Simulation summary

The mean line of the regular W atoms inside the monolayer WS2 in a stack of single-layer WS2 with an amorphous HfO2 overlayer was studied in PBEsol on HSE06+D3(BJ) geometries (remark: one small model of the interface), where its standard deviation over atoms of the initial-state W 4f shift equals 0.04 eV.